Simulation summary

CoNiSi4 (P4/mmm) by RPBE -> volume 13.2 A^3/atom
ordered MgSi0.5Ge0.5O3 (Cm) by SevenNet-l3i5 (machine-learned potential) -> volume 10.8 A^3/atom
LaCo2B2 (I4/mmm) by MACE-MPA-0 (machine-learned potential) -> volume 13.1 A^3/atom
Ga2SeS (C2/m) by rev-vdW-DF2 -> volume 23.4 A^3/atom
NaGaTe2 (I-42d) by DFT-PBEsol -> volume 33.0 A^3/atom
TiSTe (P3m1) by PBE+D3(BJ) -> volume 21.7 A^3/atom
Ca2Mg2OF6 (Pmmn) by SevenNet-0 (machine-learned potential) -> volume 13.0 A^3/atom
ScVGe2 (Pmn21) by PET-OMat-S (machine-learned potential) -> volume 16.9 A^3/atom